Calculated properties

At the r2SCAN ΔSCF on r2SCAN+rVV10 geometries level, a C atom (in C4H9O; bonded to 3 H and C; one of 3 alike) of reacted tBuOH (split into C4H9O (on Si) and H (on Ge)) on H:Si0.5Ge0.5(100)-(2×1) with both atoms of every dimer singly H-terminated (θ = 0.82 nm⁻²) (remark: not checked against measurements; one random arrangement of the alloy; other products may be lower) shows a core-level C 1s binding-energy shift (relative to C bonded to 3 H and C in gaseous tBuOH) of -0.99 eV, an initial-state part of the C 1s shift (relative to C bonded to 3 H and C in gaseous tBuOH) of 0.43 eV and a final-state (screening) part of the C 1s shift (relative to C bonded to 3 H and C in gaseous tBuOH) of -1.42 eV. According to HSE06 ΔSCF on r2SCAN+rVV10 geometries, a C atom (in C5H7O2; bonded to 3 H and C; one of 2 alike) of reacted acetylacetone (enol) (split into C5H7O2 (on Hf) and H (on O)) on hydroxyl-covered monoclinic HfO2(001) with a bridging OH density of 7.6 × 10¹⁴ cm⁻² (θ = 0.95 nm⁻²) (remark: not checked against measurements; other products may be lower) has a ΔBE(C 1s) relative to the C bonded to 3 H and C in gaseous acacH, average of 2 such atoms of -1.16 eV. According to RPBE ΔSCF on r2SCAN+rVV10 geometries, a C atom (bonded to 2 H and 2 C) of intact adsorbed butanal on bare (110)-oriented tungsten surface (θ = 0.88 nm⁻²) (remark: not checked against measurements) has a core-level C 1s binding-energy shift (relative to C bonded to 2 H and 2 C in gaseous butanal, 1.52 and 1.52 Å from its heavy neighbours, after adding the adsorbate-free surface's work function) of -1.08 eV. According to r2SCAN ΔSCF on r2SCAN+rVV10 geometries, a C atom (in C7H9Ru; bonded to 3 C and Ru) of the adsorbed product of the step Ru(EtCp)2 → Ru(EtCp)* + EtCp* on Ir(111), with a quarter layer of O in fcc hollows (2×2) (coverage 0.98 per nm²) (remark: not checked against measurements; the product may have lower forms) has a core-level C 1s binding-energy shift (relative to C bonded to 3 C and Ru in gaseous Ru(EtCp)2, after adding the adsorbate-free surface's work function) of 0.42 eV, an initial-state part of the C 1s shift (relative to C bonded to 3 C and Ru in gaseous Ru(EtCp)2, after adding the adsorbate-free surface's work function) of 2.39 eV and a final-state (screening) part of the C 1s shift (relative to C bonded to 3 C and Ru in gaseous Ru(EtCp)2, after adding the adsorbate-free surface's work function) of -1.97 eV. At the PBEsol ΔSCF on r2SCAN+rVV10 geometries level, a C atom (bonded to 3 H and Zn, and to Mo of the surface) of intact adsorbed ZnMe2 on bare (110)-oriented molybdenum surface (θ = 0.89 nm⁻²) (remark: not checked against measurements; at best metastable, as a reacted form is lower) shows a ΔBE C 1s + φ (ref. C bonded to 3 H and Zn in gaseous ZnMe2, φ of the adsorbate-free surface) of -1.58 eV. At the RPBE ΔSCF on r2SCAN+rVV10 geometries level, a C atom (bonded to 3 C) of intact adsorbed Pt(MeCp)Me3 on bare Ru(0001) (coverage 0.99 per nm²) (remark: not checked against measurements; partly dissociated, with a bond stretched by over 18%; at best metastable, as a reacted form is lower) shows a core-level C 1s binding-energy shift (relative to C bonded to 3 C and Pt in gaseous Pt(MeCp)Me3, after adding the adsorbate-free surface's work function) of -1.52 eV. According to r2SCAN ΔSCF on r2SCAN+rVV10 geometries, a C atom (in CH3; bonded to 3 H, and to C of the surface) of reacted GaMe3 (split into C2H6Ga (on O) and C2H6 (with CH3 from the slab, with no bond to the surface)) on (101) surface of α-cristobalite SiO2 with OCH3 at a coverage of 4.9 nm⁻² (θ = 0.61 nm⁻²) (remark: not checked against measurements; other products may be lower) has a C 1s CLS (ref.: C bonded to 3 H and Ga in GaMe3 gas) of -0.20 eV, an initial-state C 1s core-level binding-energy shift (reference: C bonded to 3 H and Ga in gaseous GaMe3) of 0.04 eV and a C 1s CLS final-state contribution (ref. C bonded to 3 H and Ga, gaseous TMGa) of -0.24 eV. At the HSE06 ΔSCF on r2SCAN+rVV10 geometries level, a C atom (in C5HF6O2; bonded to 3 F and C; one of 2 alike) of reacted hexafluoroacetylacetone (enol) (split into C5HF6O2 (on Zn) and H (on O)) on adsorbate-free wurtzite-type ZnO(10-10) (θ = 0.75 nm⁻²) (remark: not checked against measurements; other products may be lower) shows a C 1s BE shift relative to the free Hhfac molecule (C bonded to 3 F and C), 2-atom average of -1.44 eV. According to HSE06 ΔSCF, a C atom (bonded to 1 P at 1.82 Å and 3 Si at 1.89 to 1.98 Å; bonded to the added P; 1.3 Å into the 4H-SiC from the interface at the Si face (0001) of 4H-SiC) at a Si dangling bond (backed by three C) with P in place of the Si (charge +1; spin moment 1 μB; 0.9 Å into the 4H-SiC from the interface at the Si face (0001) of 4H-SiC) in a stack of SiO2 on the polar faces of 4H-SiC (remark: atoms' shifts narrowly missed their lab check; one small model of the interface; the mean of any spin-split line) has a C 1s core-level shift (CLS) referenced to the same atom in the defect-free cell of 1.47 eV. According to r2SCAN ΔSCF on r2SCAN+rVV10 geometries, a C atom (bonded to 2 H, C and Ga; C-C 1.53 Å, C-Ga 1.99 Å; one of 2 alike) of intact adsorbed GaEt3 on clean GaAs(110) (θ = 0.74 nm⁻²) (remark: not checked against measurements; at best metastable, as a reacted form is lower) has a core-level C 1s binding-energy shift relative to C bonded to 2 H, C and Ga in gaseous GaEt3 of -1.24 eV, a ΔBE_initial(C 1s) vs C bonded to 2 H, C and Ga in gas-phase GaEt3 of 0.27 eV and a final-state (screening) part of the C 1s shift (relative to C bonded to 2 H, C and Ga in gaseous GaEt3) of -1.51 eV. According to r2SCAN ΔSCF on r2SCAN+rVV10 geometries, a C atom (in C12H33N4Zr; bonded to 3 H and C; C-C 1.52 Å; one of 3 alike) of reacted Zr(NEtMe)4 (turned into C12H33N4Zr (with H from the slab, on O)) on amorphous Al2O3 surface with OH at an areal density of 7.2 nm⁻² (θ = 0.45 nm⁻²) (remark: not checked against measurements; one small patch, and a learned potential made the glass; the surface is metastable, as it has a lower form; other products may be lower) has a shift in C 1s core-electron binding energy from that of C bonded to 3 H and C in gas-phase Zr(NEtMe)4 of 0.17 eV, an initial-state part of the C 1s shift (relative to C bonded to 3 H and C in gaseous Zr(NEtMe)4) of 0.65 eV and a final-state (screening) part of the C 1s shift (relative to C bonded to 3 H and C in gaseous Zr(NEtMe)4) of -0.48 eV. According to r2SCAN ΔSCF on r2SCAN+rVV10 geometries, a C atom (in C2H6In; bonded to 3 H and In; C-In 2.17 Å) of reacted InMe3 (split into C2H6In (on In and P) and CH3 (on P)) on clean InP(110) (θ = 0.68 nm⁻²) (remark: not checked against measurements; other products may be lower) has a ΔBE(C 1s) vs. C bonded to 3 H and In in InMe3(g) of -1.37 eV, an initial state contribution to the C 1s XPS shift relative to C bonded to 3 H and In in InMe3 vapour of 0.25 eV and a screening part of the carbon 1s chemical shift, ref. C bound to 3 H and In in gaseous TMIn of -1.62 eV. At the CCSD(T) with a fixed core hole on r2SCAN+rVV10 geometries level, a C atom (bonded to 2 H and 2 C; C-C 1.51 to 1.52 Å) of gaseous butanol (BuOH) (isolated gas-phase molecule) shows a carbon 1s core-electron binding energy shift (ΔCEBE) from C bonded to 4 H in gaseous CH4 of -0.37 eV. At the HSE06 ΔSCF on r2SCAN+rVV10 geometries level, a C atom (in C4H13N2Si; bonded to 3 H and N; one of 4 alike) of the adsorbed product of the step Ge-H* + SiH(NMe2)3 → Ge-SiH(NMe2)2* + HNMe2 on 2×1-reconstructed Ge(100) slab with both atoms of every dimer singly H-terminated (θ = 0.78 nm⁻²) (remark: not checked against measurements; the product may have lower forms) shows a ΔEB(C 1s) relative to gas-phase 3DMAS (C bound to 3 H and N) of -1.14 eV. At the HSE06 ΔSCF on r2SCAN+rVV10 geometries level, a C atom (bonded to 3 H and N; one of 2 alike) of intact adsorbed HNMe2 on amorphous Si3N4 with 4.3 F and 4.3 NH per nm² (coverage 0.86 per nm²) (remark: not checked against measurements; one small patch, and a learned potential made the glass; the surface is metastable, as it has a lower form) shows a ΔBE C 1s vs. HNMe2(g), C bonded to 3 H and N of 0.14 eV. At the RPBE ΔSCF on r2SCAN+rVV10 geometries level, a C atom (bonded to 3 H and N; one of 8 alike) of intact adsorbed Zr(NMe2)4 on bare (111)-oriented rhodium surface (θ = 1.01 nm⁻²) (remark: not checked against measurements) shows a core-level C 1s binding-energy shift (relative to C bonded to 3 H and N in gaseous Zr(NMe2)4, a mean over 8 such atoms, after adding the adsorbate-free surface's work function) of -0.52 eV. According to PBEsol ΔSCF on r2SCAN+rVV10 geometries, a C atom (bonded to H and 2 C; one of 2 alike) of intact adsorbed benzotriazole on bare Si(100), with buckled dimers (p(2×2)) (coverage 0.85 per nm²) (remark: not checked against measurements; less sure, as electrons probably drifted into a level that the hole pulls down) has a core-level C 1s binding-energy shift (relative to C bonded to H and 2 C in gaseous benzotriazole, a mean over 2 such atoms) of -0.65 eV. According to HSE06 ΔSCF on r2SCAN+rVV10 geometries, a C atom (bonded to 2 H, N and C; one of 3 alike) of intact adsorbed NEt3 on hydroxylated anatase TiO2 (001) facet with 4.7 singly coordinated OH groups per nm² (θ = 0.78 nm⁻²) (remark: not checked against measurements; the real surface's full reconstruction is left out; at best metastable, as a reacted form is lower) has a core-level C 1s binding-energy shift (relative to C bonded to 2 H, N and C in gaseous NEt3) of -0.22 eV. According to HSE06 ΔSCF on r2SCAN+rVV10 geometries, a C atom (bonded to 2 H, N and C; C-N 1.45 Å, C-C 1.53 Å; one of 2 alike) of intact adsorbed SiH2(NEt2)2 on amorphous InGaZnO4 surface with OH at an areal density of 6.9 nm⁻² (θ = 0.43 nm⁻²) (remark: not checked against measurements; one small patch, and a learned potential made the glass; the surface is metastable, as it has a lower form; at best metastable, as a reacted form is lower; a bond of the surface opens) has a ΔBE C 1s vs. C bonded to 2 H, N and C in SiH2(NEt2)2(g) of -0.94 eV. At the PBEsol ΔSCF on r2SCAN+rVV10 geometries level, a C atom (in CH3O; bonded to 3 H and O) of the adsorbed product of the step MeOH → OMe* + H* (MeOH dissociates at a bond to H) on clean TiN(100) (θ = 0.86 nm⁻²) (remark: not checked against measurements; the program warned about the relaxation's electronic state; the product may have lower forms; the hole is probably overscreened in this small cell) shows a core-level C 1s binding-energy shift (relative to C bonded to 3 H and O in gaseous MeOH, after adding the adsorbate-free surface's work function) of -2.92 eV. At the r2SCAN ΔSCF on r2SCAN+rVV10 geometries level, a C atom (in C12H29N3Ta; bonded to N and 3 C) of the adsorbed product of the step O-H* + Ta(NtBu)(NEt2)3 → O-Ta(NtBu)(NEt2)2* + HNEt2 on hydroxylated hexagonal La2O3(0001) with a surface OH concentration of 10.0 × 10¹⁴ cm⁻² (θ = 0.83 nm⁻²) (remark: not checked against measurements; one of several forms of this termination; the surface is metastable, as it has a lower form; the product may have lower forms; a little less sure, as it converged slowly) shows a core-level C 1s binding-energy shift (relative to C bonded to N and 3 C in gaseous Ta(NtBu)(NEt2)3) of -1.41 eV and a final-state (screening) part of the C 1s shift (relative to C bonded to N and 3 C in gaseous Ta(NtBu)(NEt2)3) of -0.79 eV. At the PBEsol ΔSCF on r2SCAN+rVV10 geometries level, a C atom (bonded to 3 H and C) of intact adsorbed acetic acid on bare (100)-oriented copper surface (θ = 0.99 nm⁻²) (remark: not checked against measurements; the hole is probably overscreened in this small cell; a charge-transfer final state, so the main line may lie higher) shows a C 1s CLS (reference: C bonded to 3 H and C in AcOH gas, adsorbate-free surface WF added) of -0.68 eV. According to r2SCAN ΔSCF on r2SCAN+rVV10 geometries, a C atom (bonded to H and 2 C; one of 3 alike) of intact adsorbed ZrCp(NMe2)3 on hydroxyl-covered monoclinic ZrO2(-111) with a bridging OH density of 4.5 × 10¹⁴ cm⁻² (θ = 0.75 nm⁻²) (remark: not checked against measurements; partly dissociated, with a bond stretched by over 18%; a bond of the surface opens) has a C 1s ΔBE relative to C bonded to H, 2 C and Zr in gaseous CpZr(NMe2)3 of -1.60 eV, an initial-state part of the C 1s shift (relative to C bonded to H, 2 C and Zr in gaseous ZrCp(NMe2)3) of -0.56 eV and a final-state (screening) part of the C 1s shift (relative to C bonded to H, 2 C and Zr in gaseous ZrCp(NMe2)3) of -1.04 eV. According to r2SCAN ΔSCF on r2SCAN+rVV10 geometries, a C atom (bonded to 3 H and C; one of 2 alike) of intact adsorbed iPrOH on clean MgO(100) (θ = 0.71 nm⁻²) (remark: not checked against measurements) has a core-level C 1s binding-energy shift relative to C bonded to 3 H and C in gaseous iPrOH, a mean over 2 such atoms of -0.83 eV, an initial-state part of the C 1s shift (relative to C bonded to 3 H and C in gaseous iPrOH, a mean over 2 such atoms) of 0.09 eV and a final-state (screening) part of the C 1s shift (relative to C bonded to 3 H and C in gaseous iPrOH, a mean over 2 such atoms) of -0.92 eV. At the PBEsol ΔSCF on r2SCAN+rVV10 geometries level, a C atom (bonded to 2 H, C and Al, and to Ta of the surface; one of 2 alike) of intact adsorbed AlEt3 on clean cubic TaN(100) in a distorted geometry (θ = 0.65 nm⁻²) (remark: not checked against measurements; the thin slab distorts; the surface is metastable, as it has a lower form; the slab is probably too thin, so it may be 0.4 eV off) shows a core-level C 1s binding-energy shift (relative to C bonded to 2 H, C and Al in gaseous AlEt3, after adding the adsorbate-free surface's work function) of -1.29 eV. According to PBEsol ΔSCF on r2SCAN+rVV10 geometries, a C atom (bonded to 3 H and Pt; C-Pt 2.07 Å) of adsorbed Pt(MeCp)Me3 (with a ligand detached from its metal) on bare AlN(10-10) (coverage 1.08 per nm²) (remark: not checked against measurements; partly dissociated, with a bond stretched by over 18%) has a core-level C 1s binding-energy shift (relative to C bonded to 3 H and Pt in gaseous Pt(MeCp)Me3) of 0.58 eV. At the r2SCAN ΔSCF level, Ge on Si's site next to a vacancy of C in 4H-SiC (space group P63mc) (4H polytype, charge 0, on the C site with 4 Si at 1.89 Å and the Si site with 4 C at 1.89 to 1.90 Å, atom: C with 3 Si at 1.87 to 1.90 Å and 1 Ge at 2.10 Å, 2.1 Å from the defect) (remark: such values missed their lab check) shows a C 1s XPS chemical shift vs. the equivalent site in the defect-free crystal of 0.14 eV, a ΔEB(C 1s) relative to the perfect-crystal C site average of 0.11 eV, an initial-state contribution to the C 1s core-level shift relative to the same site in the perfect crystal of 0.45 eV and a screening contribution to the C 1s binding-energy shift with respect to the corresponding site in the pristine crystal of -0.31 eV. At the PBEsol ΔSCF on r2SCAN+rVV10 geometries level, a C atom (in CH3; bonded to 3 H, and to C of the surface) of reacted AlMe2Cl (split into CH2AlCl (on C), CH3 (on C) and H (on C)) on clean, symmetrically dimerized (2×1) diamond(100) surface (θ = 0.99 nm⁻²) (remark: not checked against measurements; other products may be lower) shows a ΔBE(C 1s) vs. C bonded to 3 H and Al in AlMe2Cl(g) of 0.34 eV.